DFT results

compound, space group, case, theory, remark, result
Ru-Pb compound RuPb2, "I4/mcm, No. 140", at 3 gigapascals, PBEsol, -, volume per atom 20.7 Å³/atom
L12 Pt3In, Pm-3m, +2.4% uniaxial strain along [001], r2SCAN, -, average DOS within approximately ±0.2 eV of the Fermi level 0.741 states/eV per atom; average electron speed at the Fermi level 4.033 10⁵ m/s; E(ε) − E(0) 4.729 meV atom⁻¹; uniaxial tensile stress (negative in compression) 3.796 GPa
MoSi2-type PdTi2, "I4/mmm, No. 139", uniaxially strained by -1.5% along [100], PBEsol+SOC, -, average DOS within approximately ±0.2 eV of the Fermi level 0.673 states/eV per atom; average electron speed at the Fermi level 3.875 10⁵ m/s
Sb4O2S2TeSe, "Cm, No. 8", uniaxially strained by +2% along [010], PET-OMat-S+D3(BJ) (machine-learned potential), -, volume per atom 23.2 Å³/atom
strontium hexafluorozirconate, "Fm-3m, No. 225", -, r2SCAN, -, volume per atom 21.8 Å³/atom
Ge2Si, "P3m1, No. 156", -1.5% equibiaxial strain in (0001), GW (G0W0@HSE06), -, calculated smallest direct gap 1.936 eV
ordered In1.5Ga0.5NSb, "C2/m, No. 12", -, PET-OMat-S (machine-learned potential), -, volume per atom 21.1 Å³/atom
Ni-Pt-Al compound Ni3PtAl8, "Pm-3m, No. 221", -, r2SCAN, -, volume per atom 15.5 Å³/atom
A15 SnMo3, -, -3% equibiaxial strain in (001), HISS, without LO-TO splitting, maximum zone-center phonon frequency (no LO-TO splitting) 293 1/cm
Ag3AuSe2 (silver gold selenide), "R32, No. 155", "+2% [11-20] uniaxial strain, lateral dimensions fixed", r2SCAN, -, average distance from each atom to its closest neighbor 2.650 Å; min. Au–1NN distance 2.476 Å; first-shell Au bond distance (max.) 2.476 Å
AlAg, Pmmn, -, LDA, -, calculated band gap 0.00 eV
BaScGeF, P4/nmm, +1% biaxial strain in the (110) plane, r2SCAN, doubtful, average electronic part of the relative permittivity 7.975; directionally averaged long-wavelength refractive index 2.824
LaTeCl, "P63mc, No. 186", -, GW (G0W0@PBE), -, calculated smallest direct gap 4.106 eV
HfFeNiSi2 (hafnium iron nickel silicide), "I-4m2, No. 119", uniaxially strained by -2.4% along [001], AM05, without LO-TO splitting, maximum zone-center phonon frequency (no LO-TO splitting) 562 1/cm
Rb2CaMgF6 (rubidium calcium magnesium fluoride), "Fm-3m, No. 225", -, PBEsol, -, calculated smallest direct gap 6.894 eV
Rb2AuAgS2 (rubidium gold silver sulfide), "C2/m, No. 12", -, PBEsol, -, Debye temperature (elastic) 115.9 K